Calculated properties

Q: What does r2SCAN give for Tm4Os7Ge6 in Im-3m?
A: The perceptual lightness L* is 73, the colour parameter a* is -1, the colour coordinate b* is 3 and the CIE 1976 a,b chroma is 3.

Q: What does r²SCAN+U give for CsFeF3 in Cmmm?
A: The average Bader volume of Cs is 28.0 Å^3, the average Bader volume of Fe is 9.9 Å^3 and the average Bader volume of F is 13.3 Å^3.

Q: What does r²SCAN+U+rVV10 give for CrSO4·5H2O in P-1?
A: The nearest-neighbour H–O distance is 0.97 Å, the nearest-neighbour S–O distance is 1.48 Å and the nearest-neighbour Cr–O distance is 2.02 Å.

Task: estimate the HSE06 result for Co4InO8 in C2/m.
Answer: maximum absolute site-projected moment within Co spheres 0.92 μ_B

Q: What does r2SCAN give for Cr2VMoO6 in R3?
A: The average spin moment m_s per V site including the moments it induces is 1.96 μ_B and the average spin moment m_s per Mo site including the moments it induces is 2.53 μ_B.

Task: estimate the r²SCAN+rVV10 result for C3H4KN3O4 in C2/m.
Answer: elastic tensor component C46 3.2 GPa

Q: What does r²SCAN+rVV10 give for RbTl3Ce2S6 in C2/m?
A: The volume per atom is 28.4 Å^3/atom.

Q: What does r2SCAN give for TaV2P in Cmcm?
A: The (ρλ)_max (worst transport axis) is 16.4 ×10⁻¹⁶ Ω m².